Computed values

1. (101) surface of α-cristobalite SiO2 with 4.9 Q³ silanols/nm², band of the Si-O stretch of OH bonded to Si (mixed with the motion of the slab's own bonds; the higher in wavenumber of 2 such; one mode per cell) at the reacting site after the step O-HfCl3* + iPrOH → O-HfCl2(OiPr)* + HCl (earlier: HfCl4 binds at O-H and loses Cl as HCl), simulation cell of 1.6 nm²: rev-vdW-DF2 (remark: not checked against measurements; the product may have lower forms) infrared intensity (per cell, field normal to the surface) 1.4 km/mol